rhombohedral Ca2Ni3As [R-3m, #166] / PET-OMat-S (machine-learned potential) / volume: 16 Å³/atom